Calculated properties

The reaction AlHMe2 → AlMe2* + H* (AlHMe2 = hydridodimethylaluminium) at a full inhibitor layer of butanethiol (bound by BuSH → C4H9S* + ½ H2; 6.1 per nm²) on Cu(111) (clean surface) (1.48 nm² surface unit cell, gas-phase pressure of 10 Pa) was studied in transition-state theory on r2SCAN+rVV10 (remark: not checked against measurements; assumes that the H is carried off; from a constrained structure, not a true saddle; the top may be a constrained point on the way into the layer; with estimated vibrations), where its lg(r_net / s⁻¹) per site, competing pathways excluded, T = 150 °C equals -22.4, its lg(r_net / s⁻¹) per site, competing pathways excluded, T = 250 °C equals -18.0 and its lg(r_net / s⁻¹) per site, competing pathways excluded, T = 350 °C equals -15.1. The reaction Mo(cht)(CO)2* + H2 → Mo(cht)(CO)(H2)* + CO on Si(100)-(2×1), with one H on each dimer atom, carrying the product of Mo(cht)(CO)3 → Mo(cht)(CO)2* + CO (1.18 nm² surface unit cell, gas-phase pressure of 10 Pa) was studied in transition-state theory on HSE06-D3(BJ)//r2SCAN+rVV10 (remark: not checked against measurements; the saddle may be that of another motion; with estimated vibrations), where its log10 of the rate constant from the adsorbed state in s⁻¹ at 250 °C equals -4.9. Within r2SCAN+rVV10, the reaction O-H* + HfCl4 → O-HfCl3* + HCl at a full inhibitor layer of dichlorodimethylsilane (bound by SiMe2Cl2 + H* → SiC2H6Cl* + HCl; 3.3 per nm²), less one molecule per cell, on amorphous HfO2 with 6.7 OH/nm² (slab cell with a surface area of 1.19 nm²) (remark: not checked against measurements; one patch of a glass that a learned potential made) is found to have a transition-state energy referenced to the reactants at infinite separation of -0.05 eV, a transition-state energy relative to the adsorbed state of 1.17 eV, a ΔE‡ shift of the TS level by the inhibitor (inhibited − uninhibited, best site on each) of 1.60 eV, an energy change of reaction from isolated reactants to adsorbed products of -0.35 eV and an overall reaction energy, separated reactants to separated products of -0.23 eV. Within optB88-vdW//r2SCAN+rVV10, H2 adsorbed on a full inhibitor layer of diethyl sulfide (bound by Et2S → C2H5S* + C2H5*; 2.7 per nm²) on W(110) (clean surface) (slab cell with a surface area of 1.48 nm²) (remark: r2SCAN+rVV10 missed its lab check on layers' densities and losses; the reference surface relaxed to a lower form) is found to have a ΔE_ads for the molecularly adsorbed state (negative = stable) of -0.07 eV. Bis(ethylcyclopentadienyl)ruthenium adsorbed on GaN(0001), with OH on three in four of the top Ga atoms and H2O on the rest (1.05 nm² cell) was studied in HSE06-D3(BJ)//r2SCAN+rVV10 (remark: not checked against measurements; the polar slab has an unscreened field; the slab has a lower form), where its ΔE_ads for the molecularly adsorbed state (negative = stable) equals -0.85 eV. Within transition-state theory on optB88-vdW//r2SCAN+rVV10, the reaction Ru(PhEt)(Et-chd) → C16H21Ru* + H* (by C-H scission; Ru(PhEt)(Et-chd) = (1-ethyl-1,4-cyclohexadiene)(ethylbenzene)ruthenium) on TiN(111) covered by a complete O layer continuing the N sublattice, with H on one third of the O atoms (0.93 nm² surface unit cell, gas-phase pressure of 10 Pa) (remark: r2SCAN+rVV10 missed its lab check on sticking probabilities; crowded by its periodic images; with estimated vibrations) is found to have a log10 of the rate constant from the adsorbed state in s⁻¹ at 250 °C of -19.6. Within transition-state theory on optB88-vdW//r2SCAN+rVV10, the reaction O-H* + HfCp(NMe2)3 → O-Hf(C5H5)(NMe2)2* + HNMe2 (HfCp(NMe2)3 = (cyclopentadienyl)tris(dimethylamido)hafnium) on OH-terminated hexagonal La2O3(0001) at a coverage of 10.0 OH nm⁻² (1.20 nm² surface unit cell, gas-phase pressure of 10 Pa) (remark: r2SCAN+rVV10 missed its lab check on sticking probabilities; the slab has a lower form; the surface has many forms, and lower ones may exist) is found to have a decadic logarithm of the reverse reaction rate constant, k in s⁻¹, at 250 °C of 4.6 and a log10 of the fraction of impinging molecules that react at 250 °C of -0.1. Within optB88-vdW//r2SCAN+rVV10, the reaction [C4H9S]* + MoO2Cl2 → Cl* + [C4H9S]MoO2Cl at a full inhibitor layer of butanethiol (bound by BuSH → C4H9S* + ½ H2; 5.0 per nm²), less one molecule per cell, on Mo(110), with half a layer of O in threefold hollows (2×1) (1.82 nm² cell) (remark: not checked against measurements; the reference layer relaxed to a lower form) is found to have an energy change of reaction from isolated reactants to adsorbed products of -0.74 eV. Within transition-state theory on rev-vdW-DF2//r2SCAN+rVV10 (no better than guessing on published processes), the initial uptake of RuO4 with no inhibitor on bare Cu(100) versus amorphous SiO2 with 4.1 OH per nm² (precursor at 10 Pa) (remark: this method missed its lab check on sticking probabilities; first steps on ideal surfaces, not a film's selectivity; one patch of a glass that a learned potential made; the limits are for a further step that takes 1 s or no time; the slab has a lower form; this approach missed its lab check on selectivity; uptake on Cu(100) may be too high) is found to have a lower bound on log10 of the ratio of uptake rates, Cu(100) to SiO2, at 150 °C of 12.2, a lower bound on log10 of the ratio of uptake rates, Cu(100) to SiO2, at 250 °C of 10.7, a lower bound on log10 of the ratio of uptake rates, Cu(100) to SiO2, at 350 °C of 9.6, a log10(uptake rate on Cu(100) / uptake rate on SiO2) at 150 °C, upper limit of 24.7, a log10(uptake rate on Cu(100) / uptake rate on SiO2) at 250 °C, upper limit of 23.1 and a log10(uptake rate on Cu(100) / uptake rate on SiO2) at 350 °C, upper limit of 21.9. The reaction Ru(PhEt)(Et-chd) → Ru(PhEt)* + Et-chd (with further changes of bonds; Ru(PhEt)(Et-chd) = (1-ethyl-1,4-cyclohexadiene)(ethylbenzene)ruthenium) on α-cristobalite SiO2(101) slab terminated by single silanols at a coverage of 4.9 nm⁻² (slab cell with a surface area of 1.63 nm²) was studied in r2SCAN+rVV10 (remark: this method missed its lab check on barriers; a lower path may exist; other bonds change too; the saddle covers only part of the step; the saddle may be that of another motion), where its transition-state energy relative to the adsorbed state equals 1.85 eV and its transition-state energy referenced to the reactants at infinite separation equals 0.84 eV. The reaction Ru(C5H5)* + H2 → RuH(C5H5)* + H* (with that H on an atom that held the fragment) on amorphous Al2O3 with 7.2 OH per nm², carrying the product of O-H* + RuCp2 → O-Ru(C5H5)* + CpH (1.11 nm² cell, gas at 10 Pa) was studied in transition-state theory on optB88-vdW//r2SCAN+rVV10 (remark: not checked against measurements; one patch of a glass that a learned potential made; the slab has a lower form), where its decadic logarithm of the reverse reaction rate constant, k in s⁻¹, at 250 °C equals 8.5. The reaction MoCl5 → MoCl4* + Cl* at a full inhibitor layer of butylphosphonic acid (bound by BuPO3H2 → PC4H10O3* + ½ H2; 5.4 per nm²) on Co(0001) (clean surface) (slab cell with a surface area of 1.47 nm²) was studied in rev-vdW-DF2//r2SCAN+rVV10 (remark: not checked against measurements; a surface atom is drawn up, over an unknown barrier; from a constrained structure, not a true saddle; the true top may be higher), where its transition-state energy referenced to the reactants at infinite separation equals 3.73 eV. Within rev-vdW-DF2//r2SCAN+rVV10, the reaction Ru(dmbd)(CO)3 → Ru(dmbd)(CO)2* + CO (Ru(dmbd)(CO)3 = tricarbonyl(2,3-dimethylbutadiene)ruthenium) on a-Si3N4 (F: 4.3 nm⁻², NH: 4.3 nm⁻²) (slab cell with a surface area of 1.16 nm²) (remark: r2SCAN+rVV10 missed its lab check on barriers; a higher saddle may lie on the way; an unconfirmed saddle; its edge-sharing tetrahedra may be unusually reactive; one patch of a glass that a learned potential made; the slab has a lower form) is found to have a transition-state energy relative to the adsorbed state of 1.77 eV and a transition-state energy referenced to the reactants at infinite separation of 1.08 eV. Within rev-vdW-DF2//r2SCAN+rVV10, bis(cyclopentadienyl)ruthenium adsorbed on bare TiC(100) slab (slab cell with a surface area of 1.21 nm²) (remark: not checked against measurements) is found to have a ΔE_ads for the molecularly adsorbed state (negative = stable) of -0.58 eV. The initial uptake of methoxo(methyl)bis(methylcyclopentadienyl)hafnium with no inhibitor on clean Cu(111) against amorphous Si3N4 bearing 4.3 F/nm² and 4.3 NH/nm² (precursor supplied at 10 Pa) was studied in transition-state theory on r2SCAN+rVV10 (no better than guessing on published processes) (remark: this method missed its lab check on sticking probabilities; first steps on ideal surfaces, not a film's selectivity; one patch of a glass that a learned potential made; the limits are for a further step that takes 1 s or no time; the slab has a lower form; this approach missed its lab check on selectivity; uptake on Cu(111) may be too high), where its lower limit of log10 of the uptake rate on copper (111) over that on fluorinated Si3N4 at 150 °C equals 5.0, its lower limit of log10 of the uptake rate on copper (111) over that on fluorinated Si3N4 at 250 °C equals 3.8, its lower limit of log10 of the uptake rate on copper (111) over that on fluorinated Si3N4 at 350 °C equals 3.3, its log10 uptake-rate ratio Cu(111) / fluorinated Si3N4, upper limit, at 150 °C equals 10.2, its log10 uptake-rate ratio Cu(111) / fluorinated Si3N4, upper limit, at 250 °C equals 8.9 and its log10 uptake-rate ratio Cu(111) / fluorinated Si3N4, upper limit, at 350 °C equals 7.6. Within HSE06-D3(BJ)//r2SCAN+rVV10, the reaction MoO2Br* + H2 → MoHO2* + HBr on amorphous WO3 with 4.1 OH per nm² (a model of tungsten's native oxide), carrying the product of O-H* + MoO2Br2 → O-MoO2Br* + HBr (1.46 nm² cell) (remark: not checked against measurements; one patch of a glass that a learned potential made) is found to have a transition-state energy relative to the adsorbed state of 1.01 eV, a transition-state energy referenced to the reactants at infinite separation of 0.86 eV, an energy change of reaction from isolated reactants to adsorbed products of 0.73 eV, an overall reaction energy, separated reactants to separated products of 1.17 eV and a reaction energy for desorption of the gaseous product of 0.44 eV.